* tetragonal Al2ScLaO6 (P4/mmm, tetragonal): revPBE theoretical band gap 1.99 eV
* rhombohedral GaScO3 (R32, rhombohedral): PBEsol theoretical band gap 3.84 eV
* PtTe2, atomically thin sheet, +1% biaxial strain in its plane: PBE theoretical band gap 0.81 eV
* rhombohedral AlBiO3 (R3c, rhombohedral): PBEsol theoretical band gap 2.79 eV
* rhombohedral ordered Mg0.5Zn0.5SnO3 (R3, rhombohedral): PBE+U theoretical band gap 2.25 eV
* tetragonal ordered In0.5Ga0.5YN2 (I-4, tetragonal), at 10 GPa: optB88-vdW theoretical band gap 2.08 eV
* trigonal ordered In0.5Al0.5P (P3m1, trigonal): AM05 theoretical band gap 1.45 eV; vs experiment: In0.5Al0.5P (alloy, F-43m): smallest direct gap 2.61 eV (film, 6e+17 carriers per cm³, p-type cladding layer in laser structure, photoreflectance)
* orthorhombic NbAgO3 (Cmcm, orthorhombic): LDA theoretical band gap 0.86 eV; vs experiment: NbAgO3 (perovskite): band gap 2.8 eV
* monoclinic Al2Te3 (Cc, monoclinic): HSE06@PBE theoretical band gap 1.87 eV; vs experiment: Al2Te3 (hexagonal, P63mc): band gap 2.3 eV
* tetragonal HfGeO4 (P4/nbm, tetragonal): GW (G0W0 from PBEsol) theoretical band gap 5.96 eV
* tetragonal LiKSe (P4/nmm, tetragonal), +1.6% uniaxial strain along [100], other dimensions held: GW (G0W0 from PBE) theoretical band gap 4.18 eV
* orthorhombic AlCu2Ag (Imm2, orthorhombic), -0.8% uniaxial strain along [001]: PBEsol theoretical band gap 0.00 eV